According to r2SCAN+rVV10, the (010) surface plane of Mn5FeCo6 (Cmmm, orthorhombic) (17.9 Å thick) has a calculated band-gap energy of 0.0 eV.